DFT results

* InSn₅(010) (Cmmm), 21.6-Å-thick slab: BEEF-vdW (remark: doubtful) specific surface energy 0.43 J m-2
* BaMgAuGa2 (Imm2), (100) surface, 6.7 Å film: PBEsol specific surface energy 0.88 J m-2